DFT results

Task: estimate the AFQMC on cohesion (with the RPA's size correction) result for CaCN2 [R-3m].
Answer: atomisation energy per atom calculated with AFQMC 5.706 eV/atom and ratio of the correlation contribution to the total cohesive energy 36 %

Task: estimate the AFQMC on cohesion (with the RPA's size correction) result for AlAsO4 [I41md].
Answer: atomisation energy per atom calculated with AFQMC 5.17 eV/atom and ratio of the correlation contribution to the total cohesive energy 44.4 %

Q: What does AFQMC on cohesion (with the RPA's size correction) give for Be₂GeSiP₄ [No. 82]?
A: The atomisation energy per atom calculated with AFQMC is 4.16 eV/atom and the ratio of the correlation contribution to the total cohesive energy is 41 %.

Q: What does AFQMC on cohesion (with the RPA's size correction) give for wolframite-type MgWO₄ [No. 13]?
A: The atomisation energy per atom calculated with AFQMC is 6.153 eV/atom and the ratio of the correlation contribution to the total cohesive energy is 44 %.

Task: estimate the AFQMC on cohesion (with the RPA's size correction) result for Rb₄OBr₂ [No. 139].
Answer: atomisation energy per atom calculated with AFQMC 2.851 eV/atom and ratio of the correlation contribution to the total cohesive energy 38 %

Task: estimate the AFQMC on cohesion (with the RPA's size correction) result for Be₂Si₂As₃P [No. 5].
Answer: atomisation energy per atom calculated with AFQMC 3.96 eV/atom and ratio of the correlation contribution to the total cohesive energy 42 %

Q: What does AFQMC on cohesion (with the RPA's size correction) give for zinc-blende InAs [No. 216]?
A: The atomisation energy per atom calculated with AFQMC is 3.11 eV/atom and the ratio of the correlation contribution to the total cohesive energy is 50.5 %.
In the lab, it shows a cohesive energy of 549 kJ/mol (zinc blende).

Task: estimate the AFQMC on cohesion (with the RPA's size correction) result for MgBeSe₂ [No. 122].
Answer: atomisation energy per atom calculated with AFQMC 3.80 eV/atom and ratio of the correlation contribution to the total cohesive energy 29 %

Q: What does AFQMC on cohesion (with the RPA's size correction) give for CsCO₂N₄ [No. 2]?
A: The atomisation energy per atom calculated with AFQMC is 4.24 eV/atom and the ratio of the correlation contribution to the total cohesive energy is 58 %.

Task: estimate the AFQMC on cohesion (with the RPA's size correction) result for Ga₂AlN₃ [No. 44].
Answer: atomisation energy per atom calculated with AFQMC 4.99 eV/atom and ratio of the correlation contribution to the total cohesive energy 41 %

Task: estimate the AFQMC on cohesion (with the RPA's size correction) result for ZnAl2Se2S2 [C2].
Answer: atomisation energy per atom calculated with AFQMC 3.96 eV/atom and ratio of the correlation contribution to the total cohesive energy 35 %

Task: estimate the AFQMC on cohesion (with the RPA's size correction) result for AgAsO₃ [No. 148].
Answer: atomisation energy per atom calculated with AFQMC 3.88 eV/atom and ratio of the correlation contribution to the total cohesive energy 59.4 %

Q: What does AFQMC on cohesion (with the RPA's size correction) give for ordered Sr₀.₇₅Ca₀.₂₅O [No. 221]?
A: The atomisation energy per atom calculated with AFQMC is 5.266 eV/atom and the ratio of the correlation contribution to the total cohesive energy is 36 %.

Q: What does AFQMC on cohesion (with the RPA's size correction) give for orthorhombic MgSiN2 [Pna21]?
A: The atomisation energy per atom calculated with AFQMC is 5.386 eV/atom and the ratio of the correlation contribution to the total cohesive energy is 37 %.

Task: estimate the AFQMC on cohesion (with the RPA's size correction) result for CaCd₂As₂ [No. 164].
Answer: atomisation energy per atom calculated with AFQMC 2.61 eV/atom and ratio of the correlation contribution to the total cohesive energy 49 %

Task: estimate the AFQMC on cohesion (with the RPA's size correction) result for Sc₂OSe₂ [No. 12].
Answer: atomisation energy per atom calculated with AFQMC 5.68 eV/atom and ratio of the correlation contribution to the total cohesive energy 32 %